Simulation summary

reaction RhCp(CO)2* + O* → Rh(CO)2* + cyclo[CH(O)CHCHCHCH]* on Rh(100) / r2SCAN+rVV10//rev-vdW-DF2 (remark: the same calculation in rev-vdW-DF2 missed its lab check; an adsorbate's ring lies on the surface, and has nearly left its metal; the path's real top is probably higher; only an estimate, as no saddle converged) / activation barrier from the separately adsorbed reactants: 1.14 eV
reaction IrF6* + H* → IrF5* + HF* on Si-terminated IrSi(011) (axes b < a < c) precovered with 10.2 H per nm², cell cross-section 1.57 nm^2 / rev-vdW-DF2 (remark: the barrier may be too low, as DFT didn't follow the whole path; DFT didn't follow the whole path; further bonds break past the saddle) / Ir-F distance in the transition state (breaking bond): 2.82 Å / F-H distance in the transition state (forming bond): 0.96 Å / magnitude of the transition state's imaginary frequency (rigid slab): 146 cm-1 / net Bader charge on the adsorbate in the transition state: -1.73 e / zero-point correction to the forward barrier: 0.00 eV
acetic acid adsorbed on hydroxylated monoclinic ZrO2(-111), with 2.3 terminal OH, 2.3 bridging OH and 2.3 H2O per nm², coverage 0.75 per nm², intact / r2SCAN+rVV10 (remark: not checked against measurements; at best metastable, as a reacted form is lower in r2SCAN+rVV10) / adsorption energy (negative if bound): -1.46 eV
amorphous In-Ga oxide (In:Ga = 1:2), O atom (bonded to 2 In and 1 Ga at 1.82 to 2.20 Å), defect-free, quenched sample 7 / HSE06 on r2SCAN geometries (remark: such values missed their lab check; a learned potential made the glass) / quadrupole coupling C_Q of ¹⁷O: 5.82 MHz
clean Co(0001) single-crystal surface, ordered monolayer of the alcohol C12H26O (R-OH → RO* + ½ H2, R = dodecyl) / BEEF-vdW on rev-vdW-DF2 geometries (remark: this kind of calculation missed its lab check) / packing density with the lowest energy per molecule (out of 3.81, 4.76 and 5.44): 3.81 molecules/nm²
interstitial O near the interfaces of the Si(001)/SiO₂/HfO₂ stack, 0.9 Å into the amorphous HfO2 from interface 2, the first interface of SiO2 with HfO2, bonded to 1 Hf + 1 O + 1 Si at charge 0, bonded to 1 Hf + 2 Si at charge -2 / HSE06 (remark: one site in one model; shallow levels aren't counted; includes a wider rearrangement of the stack; the defect moves or rebonds away from this site; its depth differs with its charge) / stable charge across the gap of Si: -2 e
bare wurtzite ZnO(10-10), etch step *OH + *OH → *O + H2O(g) (H2O forming from OH and a neighbouring OH; once the site has reacted with 2 HF), 1.34 nm² cell / rev-vdW-DF2//r2SCAN+rVV10 (remark: not checked against measurements; a better way to the gas may need less; includes a rearrangement after desorption) / desorption energy of the gaseous product: 1.60 eV
α-Al2O3 (R-3c), Ca on Al's site next to Si on Al's site, charge -1, spin 1/2, about C1 symmetry, nucleus: Si with 3 O at 1.67 to 1.75 Å, part of the defect and with the most spin / r2SCAN on HSE06 geometries (remark: this charge is never the stable one) / net spin on the atom (in its Voronoi cell): 0.517 electrons
ordinary Si-Si bond in the interfacial region of SiO₂ on relaxed Si₀.₅Ge₀.₅(001), z = 0.7 Å into Si₀.₅Ge₀.₅, with z = 0 at interface 2 / r2SCAN (remark: one site in one model; shallow levels aren't counted) / stable charge across the gap of Si0.5Ge0.5: 0.00 e
bare WC(0001), ending in W, ordered monolayer of the carboxylic acid C5H10O2 (R-COOH → RCOO* + ½ H2, R = butyl), grafting density 3.9 molecules/nm², 2 per simulation cell / optB88-vdW on rev-vdW-DF2 geometries (remark: not checked against measurements; a carboxylate has bent over, and binds through its carbon too) / reaction energy per molecule (from the uncoated surface and the gas, negative if favourable): -2.45 eV
monoclinic HfO2 (P21/c), Sn on Hf's site next to interstitial Li, charge 0, spin 1/2, about C1 symmetry, nucleus: Sn with 6 O at 2.05 to 2.45 Å and 1 Li at 2.40 Å, part of the defect and with the most spin / PBEsol on HSE06 geometries (remark: this charge is never the stable one; the isotropic part lacks core polarization) / isotropic ¹¹⁹Sn hyperfine coupling a: -21926 MHz / axial ¹¹⁹Sn hyperfine coupling b (A∥ = a + 2b): -83.1 MHz
WN (Pm3̄m, No. 221), Oᵢ defect, O kicks out one N and occupies its site, H₂O and H₂ partial pressures of 1 bar each, neglecting compound formation / r2SCAN (remark: not checked against measurements; the lowest interstitial has a host atom off its site, which may take a high barrier to reach; in the undisturbed crystal it would dissolve less, bind to vacancies much more strongly and perhaps move faster) / log10 of the solubility in O atoms per host atom (100 °C): -3.9 / log10 of the solubility in O atoms per host atom (400 °C): -3.0 / log10 of the solubility in O atoms per host atom (800 °C): -2.4